{"formula": "TaNbW2C2", "sg": "Pm", "xc": "r²SCAN+D3(BJ)-ATM", "theoretical band gap [eV]": 0.00}